At the HSE06 ΔSCF on r²SCAN+rVV10 geometries level, a surface Ge atom (bonded to 3 Ge, and to Zr of the adsorbate; 0.4 Å below the adsorbate-free surface's top heavy atom; one of 2 alike) beside the adsorbed product of the step ZrCl4 → ZrCl3* + Cl* on bare Ge(100) in the p(2×2) buckled-dimer reconstruction (coverage 0.78 × 10¹⁴ cm⁻²) (remark: its lab check passed, but had no case like this; a 3p hole stands in for the 3d one; the product may have lower forms) shows a Ge 3d5/2 binding energy (referenced to the vacuum level of the adsorbate-free surface, calibrated to one measured line) of 33.37 eV and a Ge 3d5/2 chemical shift referenced to the substrate's own Ge 3d5/2 line of -0.45 eV.